First-principles data

When an O atom (bonded to 1 In and 3 Zn; 3.89 Å from the defect) at an O vacancy holding one H (charge +1; as H on metal; the missing O was bonded to 1 In, 1 Ga and 1 Zn; nearest metals Ga at 2.0 Å, In at 2.1 Å, Zn at 2.7 Å, In at 3.1 Å and Ga at 3.4 Å) in amorphous InGaZnO4 quenched at 270 K/ps is calculated with LAK on r2SCAN geometries (remark: such values missed their lab check; a learned potential made the glass), the electric quadrupole coupling constant C_Q of the O-17 nucleus is -1.76 MHz.